| Compound | Space group | Case | Functional | Remark | Result |
|---|---|---|---|---|---|
| ZrSeTe | - | 2D form, two layers, parallel, Te over Se | HSEsol | - | calculated minimum direct band gap 0.952 eV |
| Rh2SiGe | Pmc2_1, orthorhombic | 1 + 1 superlattice | SCAN | doubtful: it includes the strain energy of another functional's geometry | formation enthalpy -0.77 eV atom⁻¹ |
| ThPSe | P4/nmm, tetragonal | - | r2SCAN meta-GGA | - | crystal density 8.072 g cm⁻³; mean distance to the closest neighbouring atom 2.963 Å; a-axis length 4.090 Å; lattice constant c 8.411 Å; avg. distance from Se to its 5 NNs 3.086 Å |
| AlZnFe2Co4 | P4/mmm, tetragonal | 2 + 2 superlattice | SevenNet-0 (machine-learned potential) | - | volume 11.7 Å³/atom |
| V3Mn3SnPb | P-6m2, hexagonal | 1 + 1 superlattice | DFT (PBEsol) | - | calculated band gap 0.00 eV |
| SnPtSe4 | C2/m, monoclinic | - | rev-vdW-DF2 | - | avg. distance from Se to its 3 NNs 2.639 Å |
| lanthanum tantalate (LaTaO4) | C2/c, monoclinic | - | DFT (PBE) | doubtful | conduction-band effective mass 1.32 m0 |
| Y2TaNbO8 | P2, monoclinic | 1 + 1 superlattice | DFT (PBEsol) | - | directional harmonic mean hole mass ⟨1/m_h*⟩⁻¹ 1.764 m0 |